C12H14AgF6N6P in C2/c | r2SCAN+rVV10 | mean Ag Bader volume: 23.3 Å3 | mean C Bader volume: 8.2 Å3 | mean P Bader volume: 2.2 Å3 | mean N Bader volume: 12.7 Å3 | mean H Bader volume: 5.8 Å3 | mean F Bader volume: 14.9 Å3